Computed values

[GGA-PBEsol] In2Ga4As5Sb [Pm], neutral As vacancy (site 2 of 5), 48-atom cell, from the pure elements: ΔE_f = 2.18 eV
[r²SCAN] Pb4SnS5 [I4/m], (110) surface, 13.1 Å film: CBM depth below vacuum = 3.11 eV
[vdW-DF-cx] HfTiIr4Zn2 [P4/mmm], neutral Zn-site vacancy (site 1 of 2), 32-atom cell, from the pure elements (remark: doubtful: it includes the strain energy of another functional's geometry): ΔE_f = 2.58 eV
[GGA-PBEsol] TaMoN2 [P-3m1]: elastic Debye temperature θ_D = 654.9 K
[HSE] La6In2N [Fm-3m], (111) slab, 11.6 Å film: workfunction = 3.06 eV
[r²SCAN] orthorhombic copper germanium selenide, substitutional Mo on the Cu site, 10% Mo: near-Fermi-level density of states (DOS, window half-width ≈ 0.4 eV) = 0.229 states/eV per atom
[HSE] AuCu5 [Cmmm], (100) slab, 11.0 Å film: computed band gap = 0.00 eV
[GGA-PBEsol] SrCuSn2 [Cmcm], (001) surface, 4.5 Å film: near-Fermi-level density of states (DOS, window half-width ≈ 0.2 eV) = 0.797 states/eV per atom
[r²SCAN] ZrTiCoNiGe2 [Pm]: computed band gap = 0.00 eV
[r²SCAN] Ca2Mg3Ag [P6_3/mmc], (10-10) slab, 5.3 Å film: workfunction = 3.02 eV
[r²SCAN] La2RhNi8Al [Cmmm]: a = 4.994 Å, cell length b = 8.762 Å, c-axis length = 8.029 Å
[AM05] BaZn2Bi2 [I4/mmm], neutral Ba vacancy, 25-atom cell, from the pure elements (remark: doubtful: it includes the strain energy of another functional's geometry): ΔE_f = 3.51 eV
[GGA-PBEsol] Ga2Al4N5As [Cm], neutral Al-on-Ga antisite (next to 4 N), 24-atom cell: near-Fermi-level density of states (DOS, window half-width ≈ 0.4 eV) = 0.049 states/eV per atom
[PET-OMat-S (machine-learned potential)] Ca3Hf2TaN6 [C2/m]: bulk elastic modulus = 176 GPa
[HSE] Hg5ZnS3Se3 [P3m1], substitutional P on the S site (site 3 of 3), 1 in 9: substitution energy E_sub = 1.83 eV
[BEEF-vdW] MgCd2S3 [Immm], (001) slab, 11.3 Å film: CBM depth below vacuum = 5.05 eV
[LDA] HfTaC2 [P4/nmm], (100) slab, 6.4 Å film: workfunction = 4.20 eV
[Stillinger-Weber (force field)] ordered Cd0.75Hg0.25Se [Pmc2_1], (010) slab, 14.9 Å film: γ_surf = 0.57 J/m2
[HSE] wurtzite-stannite MgCu2SiS4, substitutional Cr on the Si site, 1 in 4: computed occupied-unoccupied gap = 1.285 eV, total magnetization of the cell = 2 Bohr magnetons, maximum spin magnetic moment on a single atom = 2.502 Bohr magnetons
[r²SCAN] CaTaNO2 [I4/mcm]: computed band gap = 1.54 eV [measured: CaTaNO2 (Pnma): optical gap = 2.48 eV (powder, 298 K, approximate absorption onset, UV-Vis reflectance)]
[HSE12s] YScB4 [P6/mmm], neutral Y-site vacancy, 24-atom cell: near-Fermi-level density of states (DOS, window half-width ≈ 0.4 eV) = 0.186 states/eV per atom
[SOGGA] Ti3Co2Cu [P4/mmm]: near-Fermi-level density of states (DOS, window half-width ≈ 0.2 eV) = 1.180 states/eV per atom, maximum spin magnetic moment on a single atom = 0.000 Bohr magnetons
[optB88-vdW] La2IrAg [R-3m] (remark: doubtful): near-Fermi-level density of states (DOS, window half-width ≈ 0.2 eV) = 0.410 states/eV per atom
[LDA] Pt6PdAl [P4/mmm]: near-Fermi-level density of states (DOS, window half-width ≈ 0.4 eV) = 0.945 states/eV per atom
[GGA-PBEsol] KLiRhF6 [P312]: bulk elastic modulus = 28 GPa
[GGA-PBEsol] Cs2NaVF6 [R-3m], neutral vanadium-site vacancy (site 2 of 2), 40-atom cell: avg. 1NN radial relaxation around the defect (+ outward, − inward) = 0.517 Å, largest displacement of a host atom = 1.223 Å
[optB86b-vdW] TiRh2 [Pnma], (100) surface, 10.5 Å film: workfunction = 4.42 eV
[GGA-PBEsol] CoAg3Cu2 [P3m1], (11-20) surface, 5.4 Å film: magnetic moment per atom = 0.29 μ_B/atom
[r²SCAN] IrAlO4 [Cmmm], (100) surface, 9.3 Å film: average nearest-neighbour interatomic distance = 1.850 Å, film thickness t from the outermost nuclear positions = 8.797 Å
[HSE] Ir3Co [R-3m], (11-20) slab, 6.7 Å film: near-Fermi-level density of states (DOS, window half-width ≈ 0.2 eV) = 0.463 states/eV per atom, degree of spin polarisation around E_F = 14.42 %, maximum spin magnetic moment on a single atom = 2.395 Bohr magnetons
[PBEsol+DMFT] NiBi2O6 [P4_2/mnm], (001) slab, 4.9 Å film: computed band gap = 0.00 eV
[r²SCAN+D3(BJ)] Mn2CoO6 [P-31m]: magnetic moment per atom = 0.78 μ_B/atom